Calculated properties

zinc-blende GaP (F-43m), Mg on Ga's site next to O on P's site, charge -1, Cs symmetry, local vibrational mode: the highest of 3, shared by the defect's O and Mg by DFT-r2SCAN => fractional contribution of the defect's oxygen atom to the kinetic energy of the mode 0.74, fractional contribution of the defect's magnesium atom to the kinetic energy of the mode 0.22, angular deviation from ⟨111⟩ of the motion of the oxygen atom in the defect 24 °
hydroxylated α-Al2O3(0001) slab carrying 15.3 bridging OH groups per square nanometer of surface, C atom (in a molecule with no bond to the surface; bonded to 3 H and Pt; one of 3 alike) of intact adsorbed Pt(MeCp)Me3, coverage 0.73 per nm² by PBEsol ΔSCF on r2SCAN+rVV10 geometries (remark: its lab check passed, but had no case like this) => C 1s core ionization energy (relative to the vacuum level of the surface with no adsorbate, calibrated using one experimental peak) 288.68 eV
amorphous Ga-Zn oxide (Ga:Zn = 2:1), O atom (bonded to 2 Ga and 1 Zn at 1.80 to 2.10 Å) (the lower in coupling of 2 such), defect-free, quenched sample 7 by r2SCAN with semicore states (remark: such values missed their lab check; a learned potential made the glass; the sign means little, as η is near 1) => oxygen-17 quadrupolar coupling C_Q -4.86 MHz
La,Mo-codoped polar orthorhombic Hf0.5Zr0.5O2 (Pca2₁) with 12.5% La and 6.25% Mo on the cation sites, stress-free, one quasi-random Hf13Zr13La4Mo2O64 cell, uniform polarization reversal with oxygen crossing the cation planes, through Pbcm by DFT-r2SCAN (remark: not checked against measurements) => ferroelectric switching barrier 168.3 meV per formula unit, energy difference between the reversed and initial states at fixed dopant positions 2.2 meV per formula unit, ½ΔP on switching, c-axis component 77.0 μC/cm2
regular Si atom (as a self-trapping site) near the interface of SiO2 on Si3N4, 2.4 Å into the amorphous Si3N4 from interface 1, at a site bonded to 4 N by HISS (remark: one site in one model; the same calculation in HSE06 missed its lab check) => (0/-1) charge transition level above the a-Si3N4 VBM 3.93 eV
bare anatase TiO2(101), C atom (bonded to H and 2 C) of intact adsorbed pyrrole, coverage 0.86 per nm² by r2SCAN ΔSCF on r2SCAN+rVV10 geometries (remark: not checked against measurements) => core-level C 1s binding-energy shift (relative to C bonded to H and 2 C in gaseous pyrrole) -0.41 eV, initial-state part of the C 1s shift (relative to C bonded to H and 2 C in gaseous pyrrole) 0.90 eV, final-state (screening) part of the C 1s shift (relative to C bonded to H and 2 C in gaseous pyrrole) -1.31 eV
diamond (carbon), Ga_C, charge +1, spin 1, about C3v symmetry, nucleus: C with 3 C at 1.49 to 1.51 Å and 1 Ga at 1.82 Å, with the most spin, mean of 3 alike by r2SCAN on HSE06 geometries (remark: probably depends on the cell's size) => net spin within the atom's Voronoi cell 0.196 electrons
bilayer of WSSe (Se-W-S from the bottom) over WSSe (S-W-Se from the bottom) along the sliding path from AbA BcB to AbA CaC, at -2% biaxial strain, sites lettered from the bottom, anions in capitals by DFT (LDA) (remark: not checked against measurements) => 2D stiffness coefficient C11 of a single layer 170.2 N/m, 2D stiffness coefficient C12 of a single layer 30.9 N/m